DFT results

We ran transition-state theory on ωB97M-V//r2SCAN+rVV10 on the reaction Hf(MeCp)2Me(OMe) → Hf(MeCp)2(OMe)* + Me* (Hf(MeCp)2Me(OMe) = methoxo(methyl)bis(methylcyclopentadienyl)hafnium) on bare amorphous HfO2 (1.19 nm² cell, gas at 10 Pa) (remark: r2SCAN+rVV10 missed its lab check on sticking probabilities; crowded by its periodic images; no saddle was found; one patch of a glass that a learned potential made; the adsorbed molecule has a nearly broken bond; the product can fall back, so it assumes a further step that takes 1 s) and found that its log10 of the net turnover frequency in s⁻¹ at 150 °C, neglecting competing reactions is 4.1, its log10 of the net turnover frequency in s⁻¹ at 250 °C, neglecting competing reactions is 4.1, its log10 of the net turnover frequency in s⁻¹ at 350 °C, neglecting competing reactions is 4.0 and its log10 of the net turnover frequency in s⁻¹ at 450 °C, neglecting competing reactions is 3.7.